DFT results

Task: estimate the r2SCAN result for ZrTa2Ru (P4mm).
Answer: phonon-limited basal-plane resistivity at 300 K 14.63 μΩ·cm, phonon-limited resistivity along the c axis at 300 K 30.30 μΩ·cm, λ_e-ph 0.510 and electronic mean free path ℓ at 300 K 6.134 nm

Q: What does r2SCAN give for rhombohedral ZnZr₂N (R-3m)?
A: The phonon-limited basal-plane resistivity at 300 K is 34.42 μΩ·cm, the phonon-limited resistivity along the c axis at 300 K is 51.99 μΩ·cm, the λ_e-ph is 0.535 and the electronic mean free path ℓ at 300 K is 4.418 nm.

Q: What does r2SCAN give for Sc2P (P4/nmm) (on the lattice of Sc2As)?
A: The phonon-limited basal-plane resistivity at 300 K is 38.34 μΩ·cm, the phonon-limited resistivity along the c axis at 300 K is 281.4 μΩ·cm, the λ_e-ph is 0.386 and the electronic mean free path ℓ at 300 K is 3.239 nm.

Q: What does r2SCAN give for NbO-type tungsten mononitride (under biaxial strain of -2% in the (001) plane)?
A: The phonon-limited basal-plane resistivity at 300 K is 16.91 μΩ·cm, the phonon-limited resistivity along the c axis at 300 K is 17.80 μΩ·cm, the λ_e-ph is 0.535 and the electronic mean free path ℓ at 300 K is 7.088 nm.

Task: estimate the r2SCAN result for trigonal Nb₄W₂Mo₃ (P-3m1).
Answer: phonon-limited basal-plane resistivity at 300 K 4.781 μΩ·cm, phonon-limited resistivity along the c axis at 300 K 5.773 μΩ·cm, λ_e-ph 0.237 and electronic mean free path ℓ at 300 K 17.43 nm

Q: What does PBEsol give for CoPdP (P4/nmm)?
A: The phonon-limited basal-plane resistivity at 300 K is 24.77 μΩ·cm, the phonon-limited resistivity along the c axis at 300 K is 21.48 μΩ·cm, the λ_e-ph is 0.127 and the electronic mean free path ℓ at 300 K is 17.59 nm.

Q: What does PBEsol give for tetragonal divanadium hydride (V₂H) (I4₁/amd)?
A: The phonon-limited basal-plane resistivity at 300 K is 21.55 μΩ·cm, the phonon-limited resistivity along the c axis at 300 K is 32.10 μΩ·cm, the λ_e-ph is 0.620 and the electronic mean free path ℓ at 300 K is 3.706 nm.

Task: estimate the r2SCAN result for rhombohedral TiV₂C₂ (R-3m).
Answer: phonon-limited basal-plane resistivity at 300 K 16.68 μΩ·cm, phonon-limited resistivity along the c axis at 300 K 19.93 μΩ·cm, λ_e-ph 0.185 and electronic mean free path ℓ at 300 K 12.90 nm

Q: What does r2SCAN give for BaCaMg (I4mm)?
A: The phonon-limited basal-plane resistivity at 300 K is 44.71 μΩ·cm, the phonon-limited resistivity along the c axis at 300 K is 52.02 μΩ·cm, the λ_e-ph is 0.367 and the electronic mean free path ℓ at 300 K is 5.752 nm.

Q: What does r2SCAN give for Ni6GaAs (P4/mmm) (remark: doubtful)?
A: The phonon-limited basal-plane resistivity at 300 K is 44.81 μΩ·cm, the phonon-limited resistivity along the c axis at 300 K is 48.42 μΩ·cm, the λ_e-ph is 0.153 and the electronic mean free path ℓ at 300 K is 5.829 nm.

Task: estimate the PBEsol result for tetragonal TiTaNbC₃ (P4mm) (same cell size and shape as VTaNbC₃).
Answer: phonon-limited basal-plane resistivity at 300 K 17.00 μΩ·cm, phonon-limited resistivity along the c axis at 300 K 15.35 μΩ·cm, λ_e-ph 0.582 and electronic mean free path ℓ at 300 K 5.846 nm

Task: estimate the PBEsol result for tetragonal SrAuGe₃ (I4mm) (same cell size and shape as SrAuSn₃) (remark: doubtful).
Answer: phonon-limited basal-plane resistivity at 300 K 69.28 μΩ·cm, phonon-limited resistivity along the c axis at 300 K 520.7 μΩ·cm, λ_e-ph 2.084 and electronic mean free path ℓ at 300 K 1.882 nm

Q: What does r2SCAN give for tetragonal ScTiAl₆ (P4/mmm)?
A: The phonon-limited basal-plane resistivity at 300 K is 11.20 μΩ·cm, the phonon-limited resistivity along the c axis at 300 K is 10.80 μΩ·cm, the λ_e-ph is 0.266 and the electronic mean free path ℓ at 300 K is 14.46 nm.

Task: estimate the r2SCAN result for tetragonal Mg₂NiAg (P4/mmm).
Answer: phonon-limited basal-plane resistivity at 300 K 4.952 μΩ·cm, phonon-limited resistivity along the c axis at 300 K 5.081 μΩ·cm, λ_e-ph 0.198 and electronic mean free path ℓ at 300 K 19.44 nm

Q: What does r2SCAN give for Ta3N2 (R-3c)?
A: The phonon-limited basal-plane resistivity at 300 K is 49.34 μΩ·cm, the phonon-limited resistivity along the c axis at 300 K is 42.80 μΩ·cm, the λ_e-ph is 0.781 and the electronic mean free path ℓ at 300 K is 2.877 nm.

Task: estimate the r2SCAN result for hexagonal Hf₂Sn (P6₃/mmc).
Answer: phonon-limited basal-plane resistivity at 300 K 54.82 μΩ·cm, phonon-limited resistivity along the c axis at 300 K 20.90 μΩ·cm, λ_e-ph 0.174 and electronic mean free path ℓ at 300 K 11.64 nm